Calculations on VRhPtZn (I-4m2) with SevenNet-0 (machine-learned potential) yield an ω_max(Γ) of the simulation cell of 235.7 1/cm.
With MACE-MPA-0 (machine-learned potential), we obtain for CaAgAuIn (F-43m) an ω_max(Γ) of the simulation cell of 180.8 1/cm and an E_mix (ref. CaAg2In and CaAu2In, both Fm-3m) of -7.692 meV/atom.